Computed values

- HfZrNb2N4 in P2/m, #10: PBEsol density ρ 9.645 g cm⁻³, avg. NN distance rNN 2.216 angstrom, unit-cell edge length a 5.437 angstrom, lattice parameter b 3.151 angstrom, c-axis length 5.454 angstrom, conventional unit-cell parameter β 109.6 degrees